[r²SCAN+rVV10] AlN(10-10) + 19.4 H/nm² (adsorbed on the bare surface), reaction 1/2 H2(g) → H(surface), 0.93 nm² surface cell (remark: not checked against measurements; a rebuilt layer, which a real surface needn't reach): ΔE_r averaged over coverage from 0 to this value = -0.40 eV, avg. reaction energy, initial coverage 13.0 nm⁻², final coverage as stated = 0.50 eV
[RPBE//r²SCAN+rVV10] rearranged form of bare C54-TiSi2(001), after adsorbing 5.1 H per nm², reaction 1/2 H2(g) → H(surface), 1.57 nm² surface cell (remark: not checked against measurements): ΔE_r averaged over coverage from 0 to this value = -0.03 eV, avg. reaction energy, initial coverage 3.8 nm⁻², final coverage as stated = -0.08 eV
[RPA@PBEsol//r²SCAN+rVV10] initially bare a-Al₂O₃ with 0.9 HCl adsorbed per nm², reaction HCl(g) → HCl(surface, split or whole), 1.11 nm² surface cell (remark: not checked against measurements; a rebuilt layer, which a real surface needn't reach; one patch of a glass that a learned potential made): ΔE_r averaged over coverage from 0 to this value = -2.36 eV
[RPA@PBEsol//r²SCAN+rVV10] Ge(111) with top-site H termination (one H per top Ge atom) and 0.8 I per nm² substituted for H, reaction H(surface) + HI(g) → I(surface) + H2(g), 1.25 nm² surface cell (remark: r2SCAN+rVV10 missed its lab check on metals): ΔE_r averaged over coverage from 0 to this value = -1.08 eV
[rev-vdW-DF2//r²SCAN+rVV10] reconstructed bare β-Si₃N₄(0001) after substitution of Cl for N (0.7 N sites per nm², 3 Cl per site), reaction N(surface) + 3/2 Cl2(g) → 3 Cl(surface) + 1/2 N2(g), 1.50 nm² surface cell (remark: not checked against measurements; a rebuilt layer, which a real surface needn't reach; its edge-sharing tetrahedra may be unusually reactive): ΔE_r averaged over coverage from 0 to this value = -7.66 eV
[r²SCAN+rVV10] Cl/Mo(100) with 5.1 Cl atoms nm⁻² adsorbed on the originally clean surface, reaction Cl(g) → Cl(surface), 0.79 nm² surface cell (remark: this method missed its lab check; a rebuilt layer, which a real surface needn't reach; r2SCAN+rVV10's magnetism here may be an artefact): ΔE_r averaged over coverage from 0 to this value = -4.78 eV
[r²SCAN+rVV10] Br/Cu(110) with 8.4 Br atoms nm⁻² adsorbed on the originally clean surface, reaction HBr(g) → Br(surface) + 1/2 H2(g), 0.72 nm² surface cell (remark: this method missed its lab check): ΔE_r averaged over coverage from 0 to this value = -1.59 eV
[HSE06//r²SCAN+rVV10] InP(110) + 20.4 F/nm² (adsorbed on the bare surface), reaction 1/2 F2(g) → F(surface), 1.47 nm² surface cell (remark: r2SCAN+rVV10 missed its lab check on metals; a rebuilt layer, which a real surface needn't reach): ΔE_r averaged over coverage from 0 to this value = -3.32 eV, avg. reaction energy, initial coverage 16.3 nm⁻², final coverage as stated = -3.29 eV
[r²SCAN+rVV10] α-quartz SiO2(0001) with 9.7 geminal silanols per nm², after replacing 3.5 OH per nm² by Cl, reaction OH(surface) + 1/2 Cl2(g) → Cl(surface) + 1/2 O2(g) + 1/2 H2(g), 1.44 nm² cell (remark: not checked against measurements): ΔE_r averaged over coverage from 0 to this value = 1.98 eV
[RPBE//r²SCAN+rVV10] OH-covered m-ZrO₂(-111) with 4.5 nm⁻² bridge-bonded OH, after one-for-one Br-for-OH exchange of 0.8 OH nm⁻², reaction OH(surface) + 1/2 Br2(g) → Br(surface) + 1/2 O2(g) + 1/2 H2(g), 1.33 nm² surface cell (remark: not checked against measurements): ΔE_r averaged over coverage from 0 to this value = 1.27 eV
[RPBE//r²SCAN+rVV10] hydroxylated (010) face of beta-Ga₂O₃, bearing 5.8 terminal and 5.8 bridging OH per square nanometer, onto which 2.9 HCl per square nanometer have been adsorbed, reaction HCl(g) → HCl(surface, split or whole), 1.37 nm² surface cell (remark: not checked against measurements): ΔE_r averaged over coverage from 0 to this value = -0.65 eV, avg. reaction energy, initial coverage 1.5 nm⁻², final coverage as stated = -0.56 eV
[rev-vdW-DF2//r²SCAN+rVV10] initially bare Ru(0001), after adsorbing 11.9 Cl per nm², reaction HCl(g) → Cl(surface) + 1/2 H2(g), 0.76 nm² cell (remark: r2SCAN+rVV10 missed its lab check): ΔE_r averaged over coverage from 0 to this value = -0.98 eV
[rev-vdW-DF2//r²SCAN+rVV10] RuAl(110) + 1.0 F/nm² (adsorbed on the bare surface), reaction HF(g) → F(surface) + 1/2 H2(g), 1.00 nm² surface cell (remark: r2SCAN+rVV10 missed its lab check; r2SCAN+rVV10's magnetism here may be an artefact): ΔE_r averaged over coverage from 0 to this value = -0.80 eV
[r²SCAN+rVV10] fluorinated wurtzite ZnO(0001) (5.6 bridging F/nm²) after adsorption of 7.4 HF/nm², reaction HF(g) → HF(surface, split or whole), 1.08 nm² surface cell (remark: not checked against measurements; a rebuilt layer, which a real surface needn't reach; the polar slab has an unscreened field): ΔE_r averaged over coverage from 0 to this value = -1.43 eV, avg. reaction energy, initial coverage 5.6 nm⁻², final coverage as stated = -0.82 eV
[rev-vdW-DF2//r²SCAN+rVV10] F/Ir(111) with 5.2 F atoms nm⁻² adsorbed on the originally clean surface, reaction F(g) → F(surface), 0.76 nm² surface cell (remark: r2SCAN+rVV10 missed its lab check): ΔE_r averaged over coverage from 0 to this value = -3.61 eV
[RPA@PBEsol//r²SCAN+rVV10] initially bare (110)-oriented rutile SnO₂ after replacement of 1.6 × 10¹⁴ O atoms/cm² with 2 Cl per atom removed, reaction O(surface) + 2 HCl(g) → 2 Cl(surface) + H2O(g), 1.29 nm² surface cell (remark: not checked against measurements; sensitive to the slab's thickness): ΔE_r averaged over coverage from 0 to this value = -2.13 eV